Calculated properties

Calculations on tetragonal Fr2KH3 (francium potassium hydride) (space group I4/mmm, tetragonal) with PBEsol (remark: without LO-TO splitting) yield a highest zone-center phonon frequency of 671 cm-1. With rVV10, we obtain for trigonal AlGa3O4F4 (space group P3m1, trigonal) a formation energy of -2.49 eV/atom. With r²SCAN+D3(BJ), we obtain for rhombohedral MgAsSe3 (space group R-3, rhombohedral) a volume of 24.7 Å³/atom. Calculations on rhombohedral KNbO3 (space group R3m, rhombohedral) (+2.4% biaxial (11-20) strain at constant perpendicular cell length) with MS0 yield an energy relative to the unstrained cell of 10.03 meV/atom and a mean in-plane stress, positive in tension of 5.109 GPa.